Calculated properties

## orthorhombic CaGa$_2$Se$_2$Te$_2$ [Cccm, orthorhombic]
B3LYP results
computed minimum vertical band gap: 2.244 eV

## monoclinic Cd$_2$HgS$_2$Te [Cm, monoclinic], under an applied pressure of 3 GPa
LDA results
computed minimum vertical band gap: 0.232 eV

## K4Ta3NbO12 [Im-3m], -2% biaxial strain in the (111) plane
HSE results
computed minimum vertical band gap: 3.369 eV
strain energy per atom: 12.99 meV/atom
⟨σ$_∥$⟩ (tension positive): -8.082 GPa

## monoclinic trimagnesium diphosphide [C2/m, monoclinic], (001) in-plane biaxial strain of -1.6%
DD-PBE0 results
computed minimum vertical band gap: 2.501 eV
experiment: unstrained Mg3P2 (Ia-3): band gap 1.6 eV (approximate value)

## monoclinic scandium sesquioxide [C2/m, monoclinic], [001]–[010] shear strain: +2.4%
HSE results
computed minimum vertical band gap: 5.712 eV
experiment: unstrained Sc2O3 (bixbyite, Ia-3): band gap 6.3 eV

## rhombohedral Pb$_3$CdSnTe$_5$ [R3m, rhombohedral], (0001) in-plane biaxial strain of +0.8%
HSE results
computed minimum vertical band gap: 0.983 eV

## rhombohedral Pb$_2$Zn$_5$S$_5$Se$_2$ [R3m, rhombohedral], lattice parameters set to Cd$_2$Zn$_5$S$_5$Se$_2$ values
SG4 results
computed minimum vertical band gap: 1.235 eV

## rhombohedral ordered Ga$_{0.625}$Al$_{0.375}$As [R3m, rhombohedral], R3m chemical order, 38% hetero-pairs
r²SCAN results
computed minimum vertical band gap: 1.216 eV

## rhombohedral potassium tribromide [R$\bar{3}$m, rhombohedral]
MS2 results
computed minimum vertical band gap: 2.831 eV

## high-temperature barium metasilicate, under an applied pressure of 6 GPa
GGA-PBEsol results
computed minimum vertical band gap: 5.277 eV

## rhombohedral NiZnCl$_6$ [R$\bar{3}$, rhombohedral], lattice parameters set to NiCuCl$_6$ values
HSE results
computed minimum vertical band gap: 1.507 eV

## antifluorite Rb2O [Fm-3m], at 0.5 GPa
GW (G0W0 from HSE06) results
computed minimum vertical band gap: 4.046 eV